{"formula": "Nb2WMoS8", "sg": "Pmm2", "case": "+2% biaxial strain in the (010) plane", "xc": "r2SCAN+D3(BJ)", "average DOS within approximately ±0.4 eV of the Fermi level [states/eV per atom]": 0.386, "ΔE vs. the undeformed cell [meV/atom]": 12.62, "avg. in-plane stress (+ = tension) [GPa]": 5.136}
{"formula": "VNbO4", "sg": "I41md", "case": "no spin", "xc": "RPBE", "average DOS within approximately ±0.4 eV of the Fermi level [states/eV per atom]": 0.666}